DFT results

PBEsol run on CdHfO3 in R-3 (remark: doubtful) finished: hole mass (harmonic mean over directions) = 1.914 m_e
r²SCAN run on monoclinic Sr2Bi2O2Se3 in #12, biaxially strained by +3% in the (001) plane, cell otherwise fixed (remark: doubtful) finished: hole mass (harmonic mean over directions) = 0.388 m_e
TPSS run on CsCl-type SrTe in Pm-3m finished: hole mass (harmonic mean over directions) = 0.277 m_e, median energy of the optical transitions = 4.276 eV
r²SCAN run on tetragonal GdVO4 in #141, uniaxially strained by +0.5% along [110] (remark: doubtful) finished: hole mass (harmonic mean over directions) = 7.380 m_e
r2SCAN+D4 run on Li4CdN2 in C2/m, +2.4% biaxial strain in the (0001) plane finished: hole mass (harmonic mean over directions) = 1.200 m_e, median energy of the optical transitions = 4.104 eV, energy relative to the unstrained cell = 5.546 meV/atom, mean in-plane stress, positive in tension = 3.272 GPa
mBJ run on RaSb2O6 in P-31m (remark: doubtful) finished: hole mass (harmonic mean over directions) = 2.551 m_e
vdW-DF2 run on cubic Rb2SiH6 in #225, biaxially strained by -3% in the (111) plane, cell otherwise fixed finished: hole mass (harmonic mean over directions) = 1.418 m_e
SCAN run on Li2SiSe3 in Cmc21 (remark: doubtful) finished: hole mass (harmonic mean over directions) = 1.120 m_e
HSE06 run on monoclinic C4H7I2NTe2 in #9, uniaxially strained by +3.6% along [001] (remark: doubtful) finished: hole mass (harmonic mean over directions) = 3.540 m_e
r2SCAN+D3(BJ) run on triclinic C5H12Cl2N4OZn in #2, under an applied pressure of 6 GPa (remark: doubtful: two programs disagree under rVV10) finished: hole mass (harmonic mean over directions) = 5.394 m_e
r2SCAN+D3(BJ) run on monoclinic C2H8AtN in #12 finished: hole mass (harmonic mean over directions) = 1.521 m_e
TASK run on NaBeAs in P4/nmm finished: hole mass (harmonic mean over directions) = 0.364 m_e
r²SCAN run on thortveitite-type Mg2As2O7 in C2/m, -1% uniaxial strain along [010] (remark: doubtful) finished: hole mass (harmonic mean over directions) = 1.367 m_e
MGGAC run on C7H7NO2S4 in P21/c (remark: doubtful) finished: hole mass (harmonic mean over directions) = 4.717 m_e
HSEsol run on C4H12Br4FeAs in F-43m, at 2 GPa finished: hole mass (harmonic mean over directions) = 0.850 m_e, largest spin moment on one atom = 3.961 μB
MS-PBEl run on cubic Cs2LiYI6 in #225, uniaxially strained by +2% along [110] (remark: doubtful) finished: hole mass (harmonic mean over directions) = 1.108 m_e